Relaxed structures from a DFT study of these cases:
- a Si dangling bond (backed by two Si and one Ge, a model of the Pb1 centre) with added H near the interface of SiO2 on Si0.5Ge0.5(001) strained to Si
- a Si dangling bond (backed by two Si and one Ge, a model of the Pb1 centre) near the interface of SiO2 on Si0.5Ge0.5(001) strained to Si

They can include metastable forms and reference structures, such as a clean host or a free molecule. Learned potentials proposed many of the starting structures, and made any amorphous part.

A periodic cell (Ge44H6O69Si89), relaxed in r2SCAN:
208
Lattice="10.8886 0 0 0 10.8886 0 0.5626 0.159 30.5215" pbc="T T T"
O 2.856 8.159 0.132
O 8.371 2.667 0.249
Si 4.391 4.134 0.636
Si 1.684 7.082 0.58
Si 3.93 9.319 0.62
Si 1.314 1.24 0.708
Si 9.133 9.099 0.743
Si 7.28 1.538 0.761
Si 9.438 3.785 0.832
Si 7.493 7.348 0.755
Si 2.792 5.392 1.861
Ge 5.614 8.23 1.937
Ge 5.717 2.792 2.05
Si 8.304 5.496 1.991
Ge 0.133 8.228 1.96
Si 2.809 10.879 1.998
Si 8.277 10.819 2.113
Ge 0.101 2.641 2.167
Ge 4.198 6.765 3.297
Ge 4.212 1.387 3.359
Si 1.526 4.087 3.391
Ge 9.705 6.791 3.424
Si 1.484 9.555 3.422
Ge 9.617 1.268 3.55
Si 7.014 4.16 3.468
Si 6.873 9.555 3.478
Si 2.87 8.178 4.734
Si 2.881 2.769 4.783
Si 8.316 2.766 4.847
Ge 0.166 5.4 4.847
Ge 5.549 5.437 4.824
Si 8.299 8.194 4.788
Ge 0.141 10.814 4.921
Ge 5.527 10.899 4.867
Ge 1.543 1.388 6.219
Ge 6.956 1.399 6.242
Si 4.186 4.09 6.229
Si 9.659 4.068 6.248
Ge 1.562 6.824 6.208
Ge 6.967 6.827 6.215
Si 4.149 9.512 6.211
Si 9.604 9.492 6.263
Ge 5.576 2.78 7.647
Si 2.863 5.43 7.635
Si 8.296 5.41 7.606
Ge 0.143 8.18 7.632
Ge 5.571 8.217 7.626
Si 2.835 10.86 7.618
Si 8.283 10.871 7.637
Ge 0.153 2.748 7.66
Ge 4.174 1.366 9.008
Si 1.538 4.092 9.046
Si 6.979 4.101 9.045
Ge 9.644 6.771 9.014
Si 1.502 9.543 9.038
Si 6.942 9.554 9.045
Ge 9.626 1.355 9.059
Ge 4.198 6.817 9.053
Si 2.877 2.754 10.436
Ge 11.027 5.399 10.444
Si 2.846 8.224 10.439
Si 8.296 8.171 10.378
Ge 5.548 10.902 10.44
Si 8.292 2.761 10.462
Ge 5.605 5.428 10.457
Ge 11.019 10.857 10.473
Si 4.222 4.08 11.843
Ge 1.538 6.795 11.835
Si 9.596 9.477 11.798
Si 4.156 9.591 11.845
Ge 1.546 1.382 11.858
Ge 6.913 1.402 11.875
Si 9.651 4.08 11.861
Ge 7.002 6.826 11.86
Si 2.923 5.43 13.224
Ge 10.961 8.133 13.206
Ge 5.577 8.264 13.18
Si 8.225 10.79 13.159
Ge 11.051 2.764 13.262
Si 8.336 5.42 13.276
Si 2.852 10.907 13.319
Ge 5.54 2.794 13.359
Ge 9.589 1.247 14.493
Si 1.579 4.147 14.641
Ge 4.263 6.873 14.604
Si 1.448 9.469 14.562
Si 6.991 4.157 14.717
Ge 9.622 6.805 14.748
Si 6.898 9.549 14.658
Ge 4.141 1.418 14.831
Si 8.293 2.636 15.938
H 10.948 2.877 15.884
Si 10.921 10.724 15.889
Si 2.811 8.19 15.959
Ge 11.146 5.49 16.108
Ge 5.802 5.722 16.091
Si 8.229 8.231 16.071
Si 2.982 3.033 16.221
Ge 5.599 10.894 16.162
O 1.06 0.803 16.716
Si 10.154 3.525 17.014
Si 7.292 1.142 17.421
Si 4.243 4.611 17.351
Si 1.863 6.623 17.419
Si 3.997 9.598 17.366
Si 9.414 9.726 17.359
O 2.235 2.705 17.7
Si 0.781 1.98 17.805
Ge 6.953 7.145 17.774
O 3.089 5.651 17.919
O 8.404 10.917 17.906
H 3.093 10.541 18.081
O 5.082 3.999 18.61
O 6.79 1.959 18.741
O 1.166 7.254 18.747
O 9.982 8.93 18.684
Si 5.365 8.538 18.89
O 0.39 1.183 19.145
O 7.673 4.397 19.34
Si 6.377 3.395 19.362
O 9.657 6.365 19.433
Si 10.657 7.66 19.444
Si 8.077 5.966 19.613
O 5.976 9.832 19.728
O 4.765 7.526 20.043
Si 10.955 1.221 20.717
O 5.898 3.159 20.875
O 11.03 8.122 20.949
O 9.356 1.16 21.032
O 4.701 0.822 21.242
O 7.776 6.254 21.199
Si 5.663 10.416 21.214
O 0.691 2.592 21.265
O 0.719 10.756 21.336
O 3.301 2.989 21.494
Si 4.766 2.371 21.717
Si 4.589 7.68 21.651
Si 10.935 9.405 21.929
O 7.055 10.885 21.864
O 1.623 4.96 21.952
O 3.073 7.264 22.026
O 4.929 9.222 22.041
Si 8.609 0.232 22.143
Si 1.839 3.342 22.106
O 9.353 9.683 22.174
O 5.582 6.707 22.466
Si 7.065 6.102 22.657
Si 2.379 6.065 22.859
O 7.018 4.555 23.148
O 5.252 2.532 23.257
O 0.787 9.107 23.32
O 8.768 0.946 23.575
O 1.645 2.801 23.612
O 3.542 5.241 23.628
O 7.792 6.957 23.829
O 1.406 6.666 23.994
Si 6.241 3.498 24.109
H 2.089 3.228 24.352
Si 0.704 8.024 24.509
O 10.073 7.681 24.844
Si 8.115 1.2 25.02
O 7.242 2.559 24.957
O 5.38 4.347 25.188
Si 3.964 5.109 25.173
Si 8.602 7.192 25.212
O 7.2 10.802 25.434
O 2.782 4.2 25.823
O 1.407 8.616 25.818
O 4.073 6.562 25.855
O 9.345 1.421 26.045
O 8.682 5.785 26.029
O 7.961 8.353 26.154
O 5.447 8.83 26.214
Si 6.896 9.546 26.422
H 2.865 10.6 26.406
O 0.788 2.679 26.668
Si 4.573 7.659 26.937
Si 2.182 9.434 26.974
Si 2.065 3.557 27.123
Si 10.186 2.226 27.157
O 9.385 3.6 27.497
Si 8.985 5.176 27.501
O 3.285 8.393 27.592
O 3.155 2.612 27.845
O 5.314 4.166 27.931
O 6.937 10.16 27.929
O 5.46 6.846 28.032
O 1.657 4.77 28.099
O 1.124 9.947 28.09
O 5.421 1.459 28.246
O 10.214 6.032 28.158
O 10.386 1.185 28.39
O 7.638 5.338 28.376
Si 4.604 2.825 28.525
Si 6.051 5.452 28.616
Si 6.18 0.229 28.994
Si 0.598 5.538 29.045
Si 11.036 10.757 29.093
O 9.914 9.741 29.686
O 1.409 6.734 29.771
H 7.755 7.284 29.845
O 5.103 10.22 29.81
O 7.264 0.908 29.975
O 4.448 3.121 30.112
O 10.905 4.483 30.11
H 2.436 2.282 30.207
O 5.76 5.387 30.217
O 0.948 0.317 30.42
